| Compound | System | Theory | Remark | Result |
|---|---|---|---|---|
| bare Ru(0001) | reaction HfCp(NMe2)3 → C11H22HfN3* + H* (by C-H scission; HfCp(NMe2)3 = (cyclopentadienyl)tris(dimethylamido)hafnium) at a full inhibitor layer of ethanethiol (bound by EtSH → C2H5S* + ½ H2; 6.3 per nm²), less one molecule per cell,, 1.57 nm² cell, gas at 10 Pa | transition-state theory on rev-vdW-DF2//r2SCAN+rVV10 | not checked against measurements; an unconfirmed saddle; the inhibitors move aside, over an unknown barrier; with estimated vibrations | activation energy for reaction out of the adsorbed state from the Arrhenius equation at 250 °C 1.86 eV; log10 of the forward rate constant from the adsorbed state (s⁻¹) at 250 °C -9.5; lg of the reactive collision probability at the surface at 250 °C -24.0 |
| sapphire (Al2O3) | Fe-on-Al substitution (Fe_Al), charge +2, spin 3/2, about C3 symmetry, nucleus: O with 4 Al at 1.84 to 2.00 Å, 3.51 Å from the atom with the most spin, mean of 3 alike | r2SCAN on HSE06 geometries | in a test radical the isotropic part was over 25% off the all-electron value | ¹⁷O A_iso -0.98 MHz; ¹⁷O dipolar hyperfine coupling T (A∥ = a_iso + 2T) -0.74 MHz |